{"compound": "C2HN3PbS", "space_group": "Pbca", "method": "r2SCAN+rVV10", "valence-band separation Ev1 − Ev2 [eV]": 0.00}
{"compound": "ordered Ba0.2Sr0.8S", "space_group": "Immm, #71", "method": "r2SCAN+rVV10", "valence-band separation Ev1 − Ev2 [eV]": 0.00}
{"compound": "BaPtS2", "space_group": "Cmcm", "method": "r2SCAN+rVV10", "valence-band separation Ev1 − Ev2 [eV]": 0.68}
{"compound": "hexagonal ZnIn2S4", "space_group": "P63mc, #186", "method": "r2SCAN+rVV10", "valence-band separation Ev1 − Ev2 [eV]": 0.00}